Simulation summary

gaseous Hf(SH)⁻ (singlet, rearranged, anion of: (sulfanyl)hafnium) was studied in ωB97X-D3(BJ), where its Hf-S internuclear distance equals 2.242 Å.
Within ωB97X-D3(BJ), gaseous Hf(SMe)4 (name: tetrakis(methanethiolato)hafnium) is found to have a hafnium–sulfur distance (centre to ligand) of 2.405 Å, a narrowest S–Hf–S angle of 109 degrees and a maximum S-Hf-S angle of 111 degrees.